DFT results

decomposition of adsorbed RhCl(CO)$_2$ to adsorbed RhCl(CO) and adsorbed CO on Rh(111) with 9.9 preadsorbed O atoms per nm², surface cell area 1.01 nm² | RPBE//rev-vdW-DF2 (remark: the layer rearranges into a higher form than its reference, and a lower one may exist; the search may have missed a lower arrangement of the layer; the barrier may be far too high, as the top wasn't joined to the reactant; no saddle, as the path falls straight to the products) | energy of the proposed path's top above the adsorbed reactant 1.41 eV | energy of the proposed path's top relative to the gas-phase reactant 0.98 eV
decomposition of surface-bound Al(C$_2$H$_5$)$_2$(CH$_3$O) to surface-bound Al(C$_2$H$_5$)(CH$_3$O) and C$_2$H$_5$ on aluminum-terminated Al$_3$Ta(110) | optB88-vdW//rev-vdW-DF2 (remark: the same calculation in rev-vdW-DF2 missed its lab check; an earlier saddle may be higher; no saddle, and the path may rise further; the top lies below the separated reactants or products) | energy of the proposed path's top above the adsorbed reactant -0.06 eV | energy of the proposed path's top relative to the gas-phase reactant -2.23 eV
splitting of MoO(C$_6$H$_6$)* into co-products MoO* and C$_6$H$_6$* on the (321) face of molybdenum | r2SCAN+rVV10//rev-vdW-DF2 (remark: the same calculation in rev-vdW-DF2 missed its lab check; no saddle was found on the path) | energy of the proposed path's top above the adsorbed reactant 0.42 eV
SiHCH3* dissociation to SiCH3* + H* at the (111) surface of nickel | RPBE//rev-vdW-DF2 (remark: a stray imaginary mode, so a lower structure may lie near; no saddle was found on the path) | energy of the proposed path's top above the adsorbed reactant 0.01 eV
reaction Mo((CH3)3CN)2(CH3NCH2)(N(CH3)2)* → Mo((CH3)3CN)2(N(CH3)2)* + CH3NCH2* on Mo/N-terminated β-Mo2N(001) | RPBE//rev-vdW-DF2 (remark: the program warned about an electronic state; no saddle, and the path may rise further) | energy of the proposed path's top above the adsorbed reactant 0.01 eV
the reaction Al(CH3CH(CH2)CH3)3Cl* → Al(CH3CH(CH2)CH3)2Cl* + CH3CH(CH2)CH3* on Al-terminated Al3Ti(110) | optB88-vdW//rev-vdW-DF2 (remark: the same calculation in rev-vdW-DF2 missed its lab check; no saddle, as the path falls straight to the products) | energy of the proposed path's top above the adsorbed reactant 0.30 eV
reaction Ir(cyclo[CCH2CH2CHCHCH2CH2CH])(EtCp)* → Ir(EtCp)* + cyclo[CCH2CH2CHCHCH2CH2CH]* on Ir(111) | RPBE//rev-vdW-DF2 (remark: no saddle was found on the path) | energy of the proposed path's top above the adsorbed reactant 1.27 eV
Ni(CO)$_2$(a) → Ni(CO)(a) + CO(a), NiSi(111), Ni/Si termination | optB88-vdW//rev-vdW-DF2 (remark: the same calculation in rev-vdW-DF2 missed its lab check; no saddle was found on the path) | energy of the proposed path's top above the adsorbed reactant 0.18 eV
dissociation of cyclic CH(SiCl$_2$)CHCHCHCH* into (Cp)* + SiCl$_2$* on Si-terminated TaSi$_2$(10$\bar{1}$2) | r2SCAN+rVV10//rev-vdW-DF2 (remark: the same calculation in rev-vdW-DF2 missed its lab check; no saddle was found on the path) | energy of the proposed path's top above the adsorbed reactant 0.99 eV
decomposition SiClN(CH$_3$)$_2$* → SiN(CH$_3$)$_2$* + Cl* over MnP-structured RhSi (011), Si termination, axes b < a < c | r2SCAN+rVV10//rev-vdW-DF2 (remark: the same calculation in rev-vdW-DF2 missed its lab check; no saddle, as the path falls straight to the products) | energy of the proposed path's top above the adsorbed reactant 0.45 eV
HCl* + * → Cl* + H* on Al-terminated RuAl(100), with * a surface site | r2SCAN+rVV10//rev-vdW-DF2 (remark: the same calculation in rev-vdW-DF2 missed its lab check; no saddle was found on the path) | energy of the proposed path's top above the adsorbed reactant 0.15 eV | energy of the proposed path's top relative to the gas-phase reactant -0.15 eV
reaction Ti(N(CH3)2)(Cp)* → Ti(N(CH3)2)* + (Cp)* on Si-terminated C54-TiSi2(111) | RPBE//rev-vdW-DF2 (remark: no saddle, and the path may rise further) | energy of the proposed path's top above the adsorbed reactant 1.79 eV
reaction Ru(cyclo[CCHCHCHCH])* → Ru* + cyclo[CCHCHCHCH]* on Ru/Si-terminated CsCl-type RuSi(110) | r2SCAN+rVV10//rev-vdW-DF2 (remark: the same calculation in rev-vdW-DF2 missed its lab check; no saddle, and the path may rise further) | energy of the proposed path's top above the adsorbed reactant 1.79 eV
reaction I2* → 2 I* on Si-terminated NiSi$_2$(111) | rev-vdW-DF2 (remark: this method missed its lab check; no saddle was found on the path) | energy of the proposed path's top above the adsorbed reactant 0.01 eV | energy of the proposed path's top relative to the gas-phase reactant -0.95 eV
surface decomposition of SiBr$_2$CH$_3$* to SiBrCH$_3$* + Br* on the Si termination of tetragonal-phase WSi$_2$(112) | optB88-vdW//rev-vdW-DF2 (remark: the same calculation in rev-vdW-DF2 missed its lab check; no saddle, as the path falls straight to the products) | energy of the proposed path's top above the adsorbed reactant 0.47 eV
the reaction Co(CH3NC(CH3)NCH2)(Me-amd)* → Co(Me-amd)* + CH3NC(CH3)NCH2* on Co/Si-terminated CoSi(100), Me-amd: N,N'-dimethylacetamidinate | rev-vdW-DF2 (remark: this method missed its lab check; no saddle, and the path may rise further) | energy of the proposed path's top above the adsorbed reactant 0.43 eV